Calculated properties

* GaAl7N8 (Cm), C on Ga's site, an ordered alloy: DD-RSH-CAM (remark: a charge may not be stable; this method missed its lab check) transition level above valence band (+1/0) 4.40 eV, transition level below conduction band (+1/0) 1.59 eV, transition level above valence band (0/-1) 4.57 eV, transition level below conduction band (0/-1) 1.41 eV
* O on an outer site of S in free-standing monolayer TiS3: DFT-HSE06 (remark: an unsure charge correction; such values missed their lab check) transition level above valence band (0/-2) 1.52 eV, transition level below conduction band (0/-2) -0.43 eV, transition level relative to the vacuum level (0/-2) -4.24 eV
* N_O in amorphous In-Ga-Zn-O (In:Ga:Zn = 1:2:1), at an O site originally bonded to Zn at 1.87 Å, Zn at 1.91 Å, In at 1.99 Å: DFT-HSE06 (remark: a learned potential made the glass; not checked against measurements, and a related check on crystals missed; one site in one model; includes a lasting rearrangement of the glass) transition level above valence band (+1/-1) 1.98 eV
* bixbyite In2O3, Fe_i: r2SCAN with HSE06 band edges (remark: a lower state may be missing; less sure for a partly filled d or f shell; a charge may not be stable; an unsure finite-size correction; the carriers may be the host's own; the host's gap may be too narrow) transition level above valence band (+4/+3) 0.29 eV, transition level below conduction band (+4/+3) 2.31 eV
* S interstitial inside the layer of free-standing monolayer 2H-WS2: r2SCAN+rVV10 (remark: the same atoms are lower as another defect; such values missed their lab check) transition level above valence band (+2/+1) -0.47 eV, transition level below conduction band (+2/+1) 2.44 eV, transition level relative to the vacuum level (+2/+1) -6.42 eV, transition level above valence band (+1/0) 0.36 eV, transition level below conduction band (+1/0) 1.61 eV, transition level relative to the vacuum level (+1/0) -5.59 eV
* t-HfO2, N_O: r2SCAN with HSE06 band edges (remark: a charge may not be stable; the host's gap may be too narrow; this method missed its lab check) transition level above valence band (+4/+3) 1.79 eV, transition level below conduction band (+4/+3) 4.58 eV, transition level above valence band (+3/+2) 1.93 eV, transition level below conduction band (+3/+2) 4.44 eV, transition level above valence band (+2/+1) 2.01 eV, transition level below conduction band (+2/+1) 4.36 eV
* cubic AlSb (F-43m, cubic), B_i: r2SCAN+rVV10 with HSE06 band edges (remark: a lower state may be missing; the guest may have taken a host atom's site; spin-orbit coupling matters here, and is left out; a charge may not be stable) transition level above valence band (+1/0) 0.83 eV, transition level below conduction band (+1/0) 0.92 eV
* c-BN, Mo_i: r2SCAN with HSE06 band edges (remark: a lower state may be missing; not converged with the cell's size; less sure for a partly filled d or f shell; a charge may not be stable; the host's gap may be too narrow) transition level above valence band (0/-2) 5.59 eV, transition level below conduction band (0/-2) 0.20 eV
* trigonal YOF, P_i: G0W0 from r2SCAN + r2SCAN relaxation energies (remark: a lower state may be missing; an unsure finite-size correction; the host's gap may be too narrow; not converged with the cell's size; not checked against measurements) transition level above valence band (+3/+1) 4.02 eV
* anosovite-type Ta3N5, Mo_i: G0W0 from r2SCAN + r2SCAN relaxation energies (remark: a lower state may be missing; less sure for a partly filled d or f shell; not converged with the cell's size; not checked against measurements) transition level above valence band (+2/0) 1.75 eV
* wurtzite AlN (P63mc, hexagonal), v_N-Mg_Al pair, in its lowest form at each charge: DD-r2SCAN (remark: not checked against measurements) transition level above valence band (+2/+1) 1.62 eV, pressure coefficient of the transition level's height above the valence band (+2/+1) -27 meV/GPa, pressure coefficient of the transition level's depth below the conduction band (+2/+1) 71 meV/GPa
* β-Si3N4 (P63/m), Se on N's site, on the N site with 3 Si neighbours at a mean 1.74 Å, net spin 0 μB at charge -1 and 1 μB at charge -2, in a metastable form at charge -1: DD-r2SCAN (remark: it has rearranged away from the named sites; one charge is never the lowest (negative U)) transition level above valence band (-1/-2) 4.86 eV, transition level below conduction band (-1/-2) 2.10 eV
* monoclinic YAl3N4 (Cm, monoclinic), Mg_i, an ordered alloy: DFT-HSE06 (remark: a lower state may be missing; the host's gap may be too narrow; this method missed its lab check) transition level above valence band (+2/0) 3.07 eV, transition level below conduction band (+2/0) 0.67 eV
* Ti on Mo's site in free-standing monolayer 2H-MoS2: r2SCAN+rVV10+SOC (remark: such values missed their lab check) transition level above valence band (-1/-2) 1.68 eV, transition level below conduction band (-1/-2) 0.05 eV, transition level relative to the vacuum level (-1/-2) -4.44 eV
* V_Sn in free-standing single-layer SnS, puckered structure: r2SCAN+rVV10+SOC (remark: one charge is never the lowest in HSE06 (negative U); such values missed their lab check) transition level above valence band (+1/0) -0.12 eV, transition level below conduction band (+1/0) 1.91 eV, transition level relative to the vacuum level (+1/0) -5.08 eV, transition level above valence band (0/-1) 0.83 eV, transition level below conduction band (0/-1) 0.95 eV, transition level relative to the vacuum level (0/-1) -4.13 eV
* m-ZrO2, Rh_Zr, net spin 1 μB at charge -4 and 0 μB at charge -5, in a metastable form at charge -5: DFT-r2SCAN (remark: one charge is never the lowest (negative U); it has rearranged away from the named sites; one charge would lose its carrier to a band; this method missed its lab check) transition level above valence band (-4/-5) 4.28 eV, transition level below conduction band (-4/-5) -0.12 eV